hexagonal GaN, boron substitutional on gallium paired with interstitial nitrogen, defect charge +2, Cs point symmetry; PBEsol at r2SCAN's lattice; mean N–N distance (defect N to 2 neighbours): 1.393 Å; average distance between the defect B atom and 3 neighboring N atoms: 1.464 Å